Calculated properties

compound & space group & method & EPC constant λ \\
\hline
magnesium silver aluminum silicide (Mg3AgAl3Si2) & #189 & linear response in PBEsol & 0.38 \\
scandium titanium nitride (ScTiN2) & #141 & linear response in PBEsol & 0.51 \\
erbium molybdenum carbide (ErMoC2) & #62 & linear response in r2SCAN & 0.52 \\
ThPt2B2C & I4/mmm & linear response in PBEsol & 0.85 \\
BaGeSi & #156 & linear response in PBEsol & 0.28 \\
inverse perovskite Sc3AlN & - & linear response in r2SCAN & 0.19 \\
niobium nitride (Nb2N3) & #115 & linear response in PBEsol & 0.58 \\
ordered Sr0.5Ca0.5Rh2 & #216 & linear response in r2SCAN & 2.15 \\
intermetallic ThSc3PbBi3 & #160 & linear response in PBEsol & 0.15 \\
intermetallic PdPt7 & #225 & linear response in PBEsol & 0.47 \\
yttrium scandium sulfide (YScS2) & #166 & linear response in PBEsol & 0.65 \\
LiMg6Ga & Amm2 & linear response in PBEsol & 0.35 \\
intermetallic LaNiHg2 & #63 & linear response in PBEsol & 0.30 \\
hafnium oxide (Hf2O) & #164 & linear response in PBEsol & 0.33 \\
YRu & Pm-3m & linear response in PBEsol & 0.27 \\
CaYRh4 & F-43m & linear response in PBEsol & 0.42 \\
strontium aluminum silicide (SrAlSi) & #194 & linear response in PBEsol & 0.60 \\
intermetallic ReTc3 & #221 & linear response in PBEsol & 1.12 \\
intermetallic LiCePd6 & #225 & linear response in PBEsol & 0.21 \\
barium lanthanum silicide (BaLaSi4) & #119 & linear response in PBEsol & 0.54 \\
beryllium antimonide (BeSb2) & #164 & linear response in PBEsol & 0.29 \\
intermetallic MoCu2Ga4 & #139 & linear response in PBEsol & 0.38 \\
zirconium gallium germanide (Zr4Ga3Ge) & #25 & linear response in PBEsol & 0.26 \\
L21 Cu2ZrIn & - & linear response in PBEsol & 0.30 \\